Crystal; Space group; Method; Remark; net magnetization [μ_B/atom]
La2TiWS6; P21; r²SCAN+rVV10; -; 0.0
Sc2Mg3N4; P63/mmc; r²SCAN; -; 0.0
Na3TbHfO5; P4/nmm; r²SCAN; 4f moments left out; 0.0
Cu3Rh2Ir6PS16; I-42m; HSE; -; 0.0
TlGeSe3; Aea2; r²SCAN; -; 0.0
Os3Mn4Tc; P-6m2; r²SCAN; -; 0.0
Ni2SbP; P21/m; r²SCAN+rVV10; -; 0.0
Al2GeSiTe6; R3; r²SCAN+rVV10; -; 0.0